First-principles data

| formula | symmetry | case | method | work function [eV] | experiment |
|---|---|---|---|---|---|
| rocksalt indium(III) arsenide (110) | Fm-3m | - | r2SCAN meta-GGA | 4.51 | InAs (F-43m): work function 4.9 eV (single crystal, (110) face, cleaved facet) |
| orthorhombic Pd7Zn8 (110) | Immm | - | r2SCAN meta-GGA | 4.72 | - |
| trigonal Ca2LaN2 (01-13) | P-3m1 | - | r2SCAN+rVV10 | 2.41 | - |
| CoTiTe | F-43m | (110) surface, no spin | DFT-LDA | 4.20 | - |
| orthorhombic Bi2Sb (051) | Imma | - | r2SCAN+rVV10 | 4.02 | - |
| LiYAlB6 | Pmma | (013) surface | r2SCAN meta-GGA | 3.68 | - |
| Ti4Ta5O | Immm | (310) surface | r2SCAN meta-GGA | 4.37 | - |
| Ca3WN3 | Cmcm | (100) surface | r2SCAN meta-GGA | 2.28 | - |
| Cu3Al | I4/mmm | (110) surface | DFT (PBEsol) | 4.65 | - |
| rhombohedral Y4P2S (0001) | R-3m | - | r2SCAN meta-GGA | 3.36 | - |
| trigonal HoMg2S3 (10-12) | P-3m1 | - | r2SCAN+rVV10 | 2.41 | - |
| monoclinic Nb2PdTe6 (20-1) | C2/m | - | r2SCAN+rVV10 | 4.84 | - |
| BiScSe | P4/nmm | (110) surface | r2SCAN+rVV10 | 3.85 | - |
| Rh2Ga9 | I4/m | (110) surface | r2SCAN meta-GGA | 4.34 | - |
| TbReCo | Cmcm | (001) surface | r2SCAN meta-GGA | 2.58 | - |
| hexagonal BaPt3Zn2 (20-21) | P6/mmm | - | r2SCAN+rVV10 | 3.60 | - |